DFT results

PBE run on In4AlGaAs6 in C222, #21 finished: V/N = 27 Å^3/atom
PBE run on alpha-Ti in P63/mmc, +0.5% uniaxial strain along [1-100] (remark: without LO-TO splitting) finished: highest phonon wavenumber at q = 0 (without LO–TO splitting) = 179 cm^-1
PBEsol run on CsLiTa2O6 in Fm-3m, #225 finished: CBM effective mass = 0.40 m₀
PBE run on PtNi4 in R-3m, #166, under biaxial strain of +2% in the (0001) plane finished: V/N = 12 Å^3/atom